Computed values

GGA-PBEsol gives Mo2WTa3(100) surface (space group No. 65) (9.2 Å thick) (remark: doubtful) a density of states within about 0.2 eV of the Fermi level of 0.881 states/eV per atom.

r2SCAN+rVV10 predicts that Sn2AuPd8(110) surface (space group No. 12) (7.8 Å thick) has a density of states within about 0.2 eV of the Fermi level of 0.435 states/eV per atom.

r²SCAN predicts that VMgN2(11-20) surface (space group No. 166) (7.2 Å thick) has a density of states within about 0.2 eV of the Fermi level of 0.212 states/eV per atom, a spin polarisation near the Fermi level of 65.44 % and a largest spin moment on one atom of 0.898 μB.

GGA-PBEsol gives AlZn5Ag4(101) surface (space group No. 123) (11.0 Å thick) a density of states within about 0.2 eV of the Fermi level of 0.272 states/eV per atom.

WC predicts that Ni5Ti3 (space group No. 123) has a density of states within about 0.2 eV of the Fermi level of 0.641 states/eV per atom.

LDA gives PdTe5(100) surface (space group No. 10) (20.3 Å thick) a density of states within about 0.2 eV of the Fermi level of 0.498 states/eV per atom.

vdW-DF3-opt1 predicts that Pd3Ge4(11-20) surface (space group No. 166) (9.8 Å thick) has a density of states within about 0.2 eV of the Fermi level of 0.373 states/eV per atom.

optPBE-vdW predicts that Pt4Ta3(110) surface (space group No. 139) (9.5 Å thick) has a density of states within about 0.2 eV of the Fermi level of 0.642 states/eV per atom.

HSE gives the (010) surface of Ba3Ga2Ge2 (space group Immm) (12.4 Å film) a density of states within about 0.2 eV of the Fermi level of 0.431 states/eV per atom.

HSE predicts that AgNiSr3(110) surface (space group No. 12) (12.0 Å thick) has a density of states within about 0.2 eV of the Fermi level of 0.628 states/eV per atom.

r2SCAN+rVV10 predicts that Pt2KRbO4(010) surface (space group No. 38) (11.8 Å thick) has a density of states within about 0.2 eV of the Fermi level of 0.526 states/eV per atom.

TM gives NiPtFe2 (space group No. 119) a density of states within about 0.2 eV of the Fermi level of 0.830 states/eV per atom, a mean Fermi velocity of 3.173 10⁵ m/s, a spin polarisation near the Fermi level of -62.30 % and a largest spin moment on one atom of 2.816 μB.

HSE predicts that Fe3Si(0001) surface (space group No. 194) (8.1 Å thick) has a density of states within about 0.2 eV of the Fermi level of 0.353 states/eV per atom, a spin polarisation near the Fermi level of -44.93 % and a largest spin moment on one atom of 2.981 μB.

HISS gives Zn2Hf3 (space group No. 123) a density of states within about 0.2 eV of the Fermi level of 0.406 states/eV per atom.

r2SCAN+SOC gives MoTi3C3N(11-20) surface (space group No. 160) (6.0 Å thick) a density of states within about 0.2 eV of the Fermi level of 0.503 states/eV per atom.

GGA-PBEsol gives the (100) surface of ScFe4As2 (space group P42/mnm) (10.4 Å film) a density of states within about 0.2 eV of the Fermi level of 0.983 states/eV per atom, a spin polarisation near the Fermi level of 14.33 % and a largest spin moment on one atom of 2.419 μB.